Simulation summary

crystal  case  functional  remark  result
a-In–Ga–Zn–O with cation ratio In:Ga:Zn = 3:1:2  O atom (bonded to 2 In and 2 Zn; 2.72 Å from the defect) at an O vacancy with one H 3.6 Å away (charge -1; as H on metal; the missing O was bonded to 3 In and 1 Ga; the metals nearest to the vacant site are Zn at 1.5 Å, Ga at 1.6 Å, In at 2.5 Å, Zn at 2.8 Å and Zn at 3.5 Å)  r2SCAN  such values missed their lab check; a learned potential made the glass; it may ionize in a larger cell; metals trap two of the electrons, and in HSE06 such forms are almost never as stable as charge +1  quadrupole coupling C_Q of ¹⁷O 1.38 MHz; field-gradient asymmetry η 0.69
amorphous InZnO_x (In/Zn = 1/5)  O atom (bonded to 1 In and 2 Zn; 1.49 Å from the defect) at an O vacancy holding two H (charge +2; as one H on metal and a hydroxyl; the missing O was bonded to 2 In and 2 Zn; nearest metals Zn at 1.9 Å, Zn at 1.9 Å, In at 2.6 Å, In at 2.9 Å and Zn at 3.3 Å)  HSE06 on r2SCAN geometries  such values missed their lab check; a learned potential made the glass  quadrupole coupling C_Q of ¹⁷O 1.95 MHz
amorphous GaZnO_x (Ga/Zn = 1/5)  O atom (bonded to 1 Ga and 3 Zn at 1.83 to 2.27 Å), defect-free quenched configuration #6  r2SCAN  such values missed their lab check; a learned potential made the glass  quadrupole coupling C_Q of ¹⁷O -3.83 MHz; field-gradient asymmetry η 0.47
amorphous Ga-Zn oxide (Ga:Zn = 2:1)  O atom (bonded to 3 Ga at 1.84 to 1.91 Å), defect-free, quenched sample 3  HSE06 on r2SCAN geometries  such values missed their lab check; a learned potential made the glass  quadrupole coupling C_Q of ¹⁷O 5.03 MHz
amorphous In-Ga oxide (In:Ga = 1:1)  O atom (bonded to 3 In and 1 Ga at 1.89 to 2.59 Å), defect-free, quenched sample 5  HSE06 on r2SCAN geometries  such values missed their lab check; a learned potential made the glass  quadrupole coupling C_Q of ¹⁷O -3.50 MHz
a-In–Ga–Zn–O with cation ratio In:Ga:Zn = 1:1:2  O atom (bonded to 2 In, 1 Ga and 2 Zn; 3.29 Å from the defect) at an O vacancy with one H 3.1 Å away (charge -1; as H on metal; the missing O was bonded to 2 Ga and 1 Zn; the metals nearest to the vacant site are In at 1.8 Å, Zn at 2.1 Å, Ga at 2.7 Å, In at 3.0 Å and Ga at 3.1 Å)  LAK on r2SCAN geometries  such values missed their lab check; a learned potential made the glass; it may ionize in a larger cell; metals trap two of the electrons, and in HSE06 such forms are almost never as stable as charge +1  quadrupole coupling C_Q of ¹⁷O -1.36 MHz
a-In–Ga–Zn–O with cation ratio In:Ga:Zn = 1:2:1  O atom (bonded to 1 In and 2 Ga; 2.91 Å from the defect) at an O vacancy (charge +2; the missing O was bonded to 2 Ga and 2 Zn; nearest metals Ga at 2.1 Å, Zn at 2.2 Å, Zn at 2.5 Å, Ga at 2.6 Å and Ga at 3.4 Å)  LAK on r2SCAN geometries  such values missed their lab check; a learned potential made the glass  quadrupole coupling C_Q of ¹⁷O 4.57 MHz
amorphous In-Zn oxide (In:Zn = 1:3)  O atom (bonded to 1 In and 3 Zn; 3.95 Å from the defect) at interstitial H (charge +1; as a hydroxyl; nearest metals Zn at 2.3 Å, Zn at 2.4 Å, In at 2.6 Å, In at 2.8 Å and In at 2.9 Å)  LAK on r2SCAN geometries  such values missed their lab check; a learned potential made the glass  quadrupole coupling C_Q of ¹⁷O 1.86 MHz
amorphous InGaO_x (In/Ga = 1/5)  O atom (bonded to 4 Ga at 1.86 to 2.07 Å), defect-free quenched configuration #6  r2SCAN  such values missed their lab check; a learned potential made the glass  quadrupole coupling C_Q of ¹⁷O -2.63 MHz; field-gradient asymmetry η 0.14
amorphous InZnO_x (In/Zn = 1/1)  O atom (bonded to 2 In and 2 Zn at 1.97 to 2.36 Å), defect-free quenched configuration #6  HSE06 on r2SCAN geometries  such values missed their lab check; a learned potential made the glass  quadrupole coupling C_Q of ¹⁷O 2.97 MHz
a-In–Ga–Zn–O with cation ratio In:Ga:Zn = 2:1:3  O atom (bonded to 1 Ga and 3 Zn; to 4 Zn without the defect; 1.74 Å from the defect) at an O vacancy (charge +2; the missing O was bonded to 2 Ga and 1 Zn; nearest metals Ga at 1.4 Å, Zn at 2.2 Å, Ga at 2.5 Å, Zn at 2.7 Å and Zn at 2.8 Å)  r2SCAN  such values missed their lab check; a learned potential made the glass; includes a lasting rearrangement of the glass  quadrupole coupling C_Q of ¹⁷O 4.84 MHz; field-gradient asymmetry η 0.67
amorphous Ga-Zn oxide (Ga:Zn = 1:2)  O atom (bonded to 3 Ga; 3.48 Å from the defect) at interstitial H (charge -1; as a hydroxyl; nearest metals Zn at 2.4 Å, Zn at 2.4 Å, Zn at 2.4 Å, Zn at 2.7 Å and Ga at 2.9 Å)  LAK on r2SCAN geometries  such values missed their lab check; a learned potential made the glass; it may ionize in a larger cell; metals trap two of the electrons, and in HSE06 such forms are almost never as stable as charge +1; includes a lasting rearrangement of the glass  quadrupole coupling C_Q of ¹⁷O 4.40 MHz
a-In–Ga–Zn–O with cation ratio In:Ga:Zn = 3:1:1  O atom (bonded to 3 In and 1 Zn; 3.12 Å from the defect) (the higher in coupling of 2 such) at an O vacancy holding one H (charge -1; as H on metal; the missing O was bonded to 2 In and 2 Zn; nearest metals Zn at 1.8 Å, Zn at 1.9 Å, In at 2.1 Å, In at 2.6 Å and Zn at 3.7 Å)  HSE06 on r2SCAN geometries  such values missed their lab check; a learned potential made the glass; it may ionize in a larger cell; metals trap two of the electrons, and in HSE06 such forms are almost never as stable as charge +1  quadrupole coupling C_Q of ¹⁷O 1.72 MHz
amorphous GaZnO_x (Ga/Zn = 5/1)  O atom (bonded to 3 Ga and 1 Zn at 1.81 to 2.31 Å), defect-free quenched configuration #4  r2SCAN  such values missed their lab check; a learned potential made the glass  quadrupole coupling C_Q of ¹⁷O -3.58 MHz; field-gradient asymmetry η 0.50
amorphous Ga2O3  O atom (bonded to 3 Ga; 2.46 Å from the defect) at an O vacancy (charge +2; the missing O was bonded to 4 Ga; nearest metals Ga at 2.1 Å, Ga at 2.2 Å, Ga at 2.3 Å, Ga at 2.5 Å and Ga at 3.4 Å)  LAK on r2SCAN geometries  such values missed their lab check; a learned potential made the glass  quadrupole coupling C_Q of ¹⁷O 5.36 MHz
a-In–Ga–Zn–O with cation ratio In:Ga:Zn = 3:2:1  O atom (of a hydroxyl; neighbours In at 2.21 Å (which has 6 O), In at 2.22 Å (5 O), In at 2.55 Å (4 O); H at 0.969 Å; 0.97 Å from the defect) at interstitial H (charge -1; as a hydroxyl; nearest metals In at 2.6 Å, Ga at 2.6 Å, In at 2.6 Å, In at 2.6 Å and Ga at 2.9 Å)  LAK on r2SCAN geometries  such values missed their lab check; a learned potential made the glass; it may ionize in a larger cell; metals trap two of the electrons, and in HSE06 such forms are almost never as stable as charge +1  quadrupole coupling C_Q of ¹⁷O -7.08 MHz; field-gradient asymmetry η 0.11
a-In–Ga–Zn–O with cation ratio In:Ga:Zn = 1:3:6  O atom (bonded to 4 Zn at 1.96 to 2.04 Å), defect-free quenched configuration #5  r2SCAN  such values missed their lab check; a learned potential made the glass  quadrupole coupling C_Q of ¹⁷O -2.27 MHz; field-gradient asymmetry η 0.39
amorphous In-Ga-Zn oxide (In:Ga:Zn = 2:3:1)  O atom (bonded to 3 Ga; 2.92 Å from the defect) at an O vacancy holding two H (charge +2; as one H on metal and a hydroxyl; the missing O was bonded to 2 In and 2 Ga; nearest metals Ga at 1.9 Å, Ga at 2.4 Å, In at 2.5 Å, In at 3.0 Å and In at 3.4 Å)  LAK on r2SCAN geometries  such values missed their lab check; a learned potential made the glass  quadrupole coupling C_Q of ¹⁷O 6.10 MHz
amorphous In-Ga-Zn oxide (In:Ga:Zn = 5:1:3)  O atom (bonded to 2 In, 1 Ga and 1 Zn; 2.79 Å from the defect) at an O vacancy with one H 3.8 Å away (charge -1; as H on metal; the missing O was bonded to 1 Ga and 2 Zn; the metals nearest to the vacant site are In at 1.6 Å, In at 1.8 Å, Zn at 1.9 Å, Zn at 3.5 Å and In at 3.6 Å)  LAK on r2SCAN geometries  such values missed their lab check; a learned potential made the glass; it may ionize in a larger cell; metals trap two of the electrons, and in HSE06 such forms are almost never as stable as charge +1  quadrupole coupling C_Q of ¹⁷O 3.27 MHz
amorphous In-Ga-Zn oxide (In:Ga:Zn = 2:1:2)  O atom (bonded to 2 In, 1 Ga and 1 Zn at 1.82 to 2.40 Å), defect-free, quenched sample 7  r2SCAN  such values missed their lab check; a learned potential made the glass  quadrupole coupling C_Q of ¹⁷O -3.16 MHz; field-gradient asymmetry η 0.87
amorphous InGaO_x (In/Ga = 1/2)  O atom (bonded to 1 In and 2 Ga at 1.84 to 2.21 Å), defect-free quenched configuration #5  r2SCAN  such values missed their lab check; a learned potential made the glass  quadrupole coupling C_Q of ¹⁷O 6.14 MHz; field-gradient asymmetry η 0.36
amorphous InGaO_x (In/Ga = 3/1)  O atom (bonded to 4 In; 3.23 Å from the defect) at an O vacancy with one H 3.2 Å away (charge -1; as H on metal; the missing O was bonded to 4 In; the metals nearest to the vacant site are In at 1.8 Å, In at 1.8 Å, In at 2.4 Å, In at 3.8 Å and In at 3.8 Å)  r2SCAN  such values missed their lab check; a learned potential made the glass; metals trap two of the electrons, and in HSE06 such forms are almost never as stable as charge +1; the sign means little, as η is near 1  quadrupole coupling C_Q of ¹⁷O -2.21 MHz; field-gradient asymmetry η 0.95
a-In–Ga–Zn–O with cation ratio In:Ga:Zn = 5:1:6  O atom (bonded to 1 In and 3 Zn; 2.97 Å from the defect) at interstitial H (charge -1; as H on metal; nearest metals Zn at 1.7 Å, Zn at 1.8 Å, Zn at 2.9 Å, Zn at 2.9 Å and In at 3.1 Å)  LAK on r2SCAN geometries  such values missed their lab check; a learned potential made the glass; usually not the lowest form at this charge  quadrupole coupling C_Q of ¹⁷O 2.64 MHz
amorphous Ga-Zn oxide (Ga:Zn = 1:1)  O atom (bonded to 1 Ga and 2 Zn; 3.92 Å from the defect) at interstitial H (charge -1; as a hydroxyl; nearest metals Zn at 2.2 Å, Zn at 2.3 Å, Zn at 2.4 Å, Zn at 2.5 Å and Zn at 2.8 Å)  LAK on r2SCAN geometries  such values missed their lab check; a learned potential made the glass; metals trap two of the electrons; includes a lasting rearrangement of the glass  quadrupole coupling C_Q of ¹⁷O 3.12 MHz